DFT results

formula, case, method, remark, result
SiF(CH3)3/Pt(111), -, optB88-vdW//rev-vdW-DF2, the same calculation in rev-vdW-DF2 missed its lab check, "adsorption energy (negative if bound) -0.59 eV; formation energy (against CH4(g), SiH4(g), HF(g) and H2(g)) -1.36 eV"
InMe3 adsorbed on amorphous Al2O3 with 7.2 OH per nm², "non-dissociative adsorption, θ = 0.90 nm⁻²", HSE06-D3//r²SCAN+rVV10, "not checked against measurements; one small patch, and a learned potential made the glass; the surface is metastable, as it has a lower form; at best metastable, as a reacted form is lower in r2SCAN+rVV10; a bond of the surface opens", adsorption energy (negative if bound) -1.37 eV
"HNMe2 adsorbed on Si0.5Ge0.5(100), with OH on each dimer's Si and H on its Ge, on alternate sides of the row", "non-dissociative adsorption, θ = 0.82 nm⁻²", r²SCAN+rVV10, not checked against measurements; one random arrangement of the alloy, adsorption energy (negative if bound) -0.82 eV
"surface-bound CH3C(O)CHCCH2 on IrSi (011) in the b < a < c axis setting, Si-terminated", -, r²SCAN+rVV10//rev-vdW-DF2, the same calculation in rev-vdW-DF2 missed its lab check, "adsorption energy (negative if bound) -3.31 eV; formation energy (against CH4(g), H2O(g) and H2(g)) 4.80 eV"
CO2 on Ru(0001) with 9.8 preadsorbed O atoms per nm², periodic surface cell of 1.02 square nanometres, RPBE//rev-vdW-DF2, the same calculation in rev-vdW-DF2 missed its lab check on clean surfaces, adsorption energy (negative if bound) 0.07 eV
CO2 on am-HfO2 with a surface OH concentration of 6.7×10¹⁴ cm⁻², "non-dissociative adsorption, θ = 0.84 nm⁻²", RPBE-D3//r²SCAN+rVV10, "not checked against measurements; one small patch, and a learned potential made the glass; at best metastable, as a reacted form is lower in r2SCAN+rVV10", adsorption energy (negative if bound) -0.39 eV
Cl adatom on a bare In0.5Ga0.5As(110) slab, coverage of 0.69 nm⁻², ωB97M-V//r²SCAN+rVV10, the same calculation in r2SCAN+rVV10 missed its lab check; the alloy is an ordered stand-in, adsorption energy (negative if bound) -2.53 eV; adsorption energy (against half a free Cl2 molecule) -1.28 eV
SiH3(NEt2) adsorbed on β-Si3N4(0001) with 6.0 NH2 and 6.0 NH per nm², "non-dissociative adsorption, θ = 0.67 nm⁻²", r²SCAN+rVV10, not checked against measurements, adsorption energy (negative if bound) -0.53 eV